First-principles data

bixbyite In2O3 (Ia-3), Ga on In's site next to Ga on In's site, charge +1, spin 1/2, on the In site with 6 O at a mean 2.18 Å and the In site with 6 O at a mean 2.19 Å, about C1 symmetry, nucleus: In with 6 O at 2.13 to 2.27 Å, 4.78 Å from the atom with the most spin by HSE06 (remark: the isotropic part lacks core polarization) → isotropic ¹¹⁵In hyperfine coupling a -35.6 MHz, axial ¹¹⁵In hyperfine coupling b (A∥ = a + 2b) 1.50 MHz